Computed values

With PET-MAD-S 1.6 (machine-learned potential), we obtain for In2Al5As4Bi3 (R3m) (using the In2Al5As4Sb3 cell parameters) a frequency of the lowest Γ-point optical mode (negative values denote imaginary frequencies) of 19.67 cm^-1.
With PBEsol, we obtain for Y2Ir6B (Fm-3m) a frequency of the lowest Γ-point optical mode (negative values denote imaginary frequencies) of 101.9 cm^-1, an EPC constant λ of 0.225 and a mean free path le of conduction electrons at 300 K of 14.78 nm.
With LDA, we obtain for L12 TiIr3 (Pm-3m) a frequency of the lowest Γ-point optical mode (negative values denote imaginary frequencies) of 135.5 cm^-1.
Calculations on InP (I4/m) (P = 2 GPa) with PBEsol yield a frequency of the lowest Γ-point optical mode (negative values denote imaginary frequencies) of 42.54 cm^-1.